{"formula": "oxygen vacancy (V_O) close to the interface between amorphous Al₂O₃ and amorphous InGaZn₄O₇", "case": "0.2 Å into the amorphous Al2O3 from interface 1, at a site bonded to 1 Al + 1 Ga + 2 Zn", "xc": "HISS", "remark": "one site in one model; a metastable level in HSE06; a nearby site is lower; a lower state of another sort isn't counted; not converged with the cell's size; a lower structure may be missing; the same calculation in HSE06 missed its lab check", "(+2/+1) charge transition level above the VBM of amorphous InGaZn₄O₇ [eV]": 3.36}